First-principles data

According to DFT-r2SCAN, orthorhombic Co₂Cu₂Al (Imm2) (uniaxial strain ∥ [100]: -1.5%) has a net magnetic moment μ of 0.60 μB/atom.
According to SCAN, BiSbS3 (Pmc21) (remark: doubtful) has a harmonic mean of the directional hole effective masses of 0.648 m₀.
Experiment gives SiO2 (amorphous) an electron mass of 0.5 m_e (film, tunnelling effective mass, thermally grown thin oxide, Fowler-Nordheim tunnelling). At the GLLB-SC level, SiO2 (Fd-3m) (+1.2% uniaxial strain along [001]) shows an average electron effective mass of 0.62 m₀.
According to PET-MAD-S 1.6 (machine-learned potential), rhombohedral Na₂TaNbO₆ (R3̄) (uniaxial strain ∥ [0001]: -2%) has an energy difference ΔE with respect to the unstrained lattice of 3.039 meV atom⁻¹ and a uniaxial stress (tension positive) of -4.086 GPa.
According to PBE+U, orthorhombic Rb₂VO₃F (Pnma) has a maximum site-projected spin moment of 0.000 μB.
According to DFT (LDA), hexagonal Ca₂H₃PO₆ (P6̄2m) (uniaxial strain ∥ [0001]: +1.2%) has a harmonic mean of the directional hole effective masses of 1.247 m₀, an energy difference ΔE with respect to the unstrained lattice of 0.488 meV atom⁻¹ and a uniaxial stress (tension positive) of 1.335 GPa.
According to DFT-PBEsol, orthorhombic NbZr₂O₆ (Immm) (pressurized to 4 GPa) has a mean atomic volume of 10.4 Å³ per atom.
At the DFT-PBEsol level, a sheet of IrRuCl₆ shows an electronic DOS in a window of about ±0.2 eV centered on the Fermi energy of 0.869 states/eV per atom, a spin polarisation near the Fermi level of -92.25 % and a maximum site-projected spin moment of 0.639 μB.